Simulation summary

1. SrCa15SmCu31O64 in #1: r²SCAN+U calculated density 5.11 g cm⁻³, decomposition energy (negative if stable) 21 meV/atom
2. B12CuNi11 in Cm, #8: r2SCAN calculated density 7.27 g cm⁻³, decomposition energy (negative if stable) 36 meV/atom, E$_{coh}$ 5.56 eV/atom, D(E$_{F}$) 0.29 per eV per atom
3. Hf4Ge7MoF32 in Pm: r²SCAN+rVV10 calculated density 4.70 g cm⁻³, decomposition energy (negative if stable) 122 meV/atom, E$_{coh}$ 5.01 eV/atom
4. BaInF5 in P21/c: r2SCAN calculated density 5.07 g cm⁻³, decomposition energy (negative if stable) 21 meV/atom, E$_{coh}$ 4.69 eV/atom
5. BiMg$_{16}$Si$_{7}$O$_{31}$F in R3m: r²SCAN0 calculated density 4.04 g cm⁻³
6. HfTiCN in P4/nmm: r2SCAN calculated density 9.46 g cm⁻³, decomposition energy (negative if stable) 97 meV/atom, E$_{coh}$ 7.31 eV/atom, D(E$_{F}$) 0.27 per eV per atom
7. mercury cadmium telluride Hg$_{3}$CdTe$_{4}$ in P$\bar{4}$3m: r²SCAN+rVV10 calculated density 7.32 g cm⁻³, decomposition energy (negative if stable) 4 meV/atom, E$_{coh}$ 1.94 eV/atom
8. niobium phosphide NbP in P$\bar{6}$m2: r2SCAN calculated density 6.42 g cm⁻³, decomposition energy (negative if stable) 11 meV/atom, E$_{coh}$ 6.01 eV/atom, D(E$_{F}$) 0.19 per eV per atom; vs experiment: NbP (tetragonal, I41md): density 6.5 g/cm³ (298 K)
9. lithium barium titanium selenide Li$_{2}$BaTiSe$_{4}$ in I$\bar{4}$2m: r²SCAN+rVV10 calculated density 4.13 g cm⁻³, decomposition energy (negative if stable) 34 meV/atom, E$_{coh}$ 4.25 eV/atom
10. potassium arsenide K$_{5}$As$_{4}$ in P$\bar{1}$: r²SCAN+rVV10 calculated density 2.66 g cm⁻³, decomposition energy (negative if stable) 92 meV/atom, E$_{coh}$ 2.37 eV/atom, D(E$_{F}$) 0.12 per eV per atom
11. TaSe in R-3m: r²SCAN+rVV10 calculated density 10.27 g cm⁻³, decomposition energy (negative if stable) 62 meV/atom, E$_{coh}$ 6.21 eV/atom, D(E$_{F}$) 0.34 per eV per atom
12. yttrium hafnium nitride Y$_{4}$Hf$_{5}$N$_{10}$ in Cm: r2SCAN calculated density 8.99 g cm⁻³, decomposition energy (negative if stable) 44 meV/atom, E$_{coh}$ 6.99 eV/atom, D(E$_{F}$) 0.18 per eV per atom
13. HfTaB4 in P6/mmm: r2SCAN calculated density 11.78 g cm⁻³, decomposition energy (negative if stable) 21 meV/atom, E$_{coh}$ 7.40 eV/atom, D(E$_{F}$) 0.20 per eV per atom
14. vanadium sulfide V$_{5}$S$_{8}$ in P3m1: r2SCAN calculated density 3.76 g cm⁻³, decomposition energy (negative if stable) 32 meV/atom, E$_{coh}$ 4.78 eV/atom, D(E$_{F}$) 0.49 per eV per atom; vs experiment: V5S8 (C2/m): density 3.9 g/cm³ (single crystal, F2/m setting, measured density)
15. Mo$_{4}$As$_{3}$S$_{8}$ in P$\bar{3}$: vdW-DF-cx calculated density 4.83 g cm⁻³, decomposition energy (negative if stable) 23 meV/atom
16. yttrium hafnium nitride Y$_{7}$HfN$_{8}$ in Fm$\bar{3}$m: r2SCAN calculated density 6.70 g cm⁻³, decomposition energy (negative if stable) 7 meV/atom, E$_{coh}$ 6.56 eV/atom, D(E$_{F}$) 0.11 per eV per atom
17. indium vanadium oxide InVO$_{4}$ in P$\bar{1}$: r²SCAN+rVV10 calculated density 4.41 g cm⁻³, decomposition energy (negative if stable) 36 meV/atom, E$_{coh}$ 5.44 eV/atom; vs experiment: InVO4 (phase not stated): density 4.61 g/cm³ (crystalline phase)
18. AgAu$_{2}$ intermetallic in Immm: r2SCAN calculated density 15.93 g cm⁻³, decomposition energy (negative if stable) 4 meV/atom, E$_{coh}$ 3.30 eV/atom, D(E$_{F}$) 0.25 per eV per atom
19. CdPd7BrF15 in R3: r²SCAN0 calculated density 6.40 g cm⁻³, decomposition energy (negative if stable) 53 meV/atom
20. La$_{3}$ZnAlSeS$_{6}$ in P6$_{3}$: r²SCAN+rVV10 calculated density 4.59 g cm⁻³, decomposition energy (negative if stable) 23 meV/atom, E$_{coh}$ 5.26 eV/atom
21. NiGaS2Cl in Cc: r²SCAN+rVV10 calculated density 3.80 g cm⁻³, decomposition energy (negative if stable) 8 meV/atom, E$_{coh}$ 3.94 eV/atom, D(E$_{F}$) 0.00 per eV per atom
22. strontium zinc arsenide SrZn$_{2}$As$_{2}$ in P$\bar{3}$m1: r2SCAN calculated density 5.47 g cm⁻³, decomposition energy (negative if stable) -91 meV/atom
23. Mg$_{3}$Ta$_{5}$Si$_{4}$N$_{14}$ in P3m1: r2SCAN calculated density 7.74 g cm⁻³, decomposition energy (negative if stable) 113 meV/atom, E$_{coh}$ 6.26 eV/atom, D(E$_{F}$) 0.18 per eV per atom
24. InP$_{6}$N$_{11}$ in C2/m: r²SCAN+rVV10 calculated density 4.00 g cm⁻³, decomposition energy (negative if stable) -59 meV/atom, E$_{coh}$ 4.81 eV/atom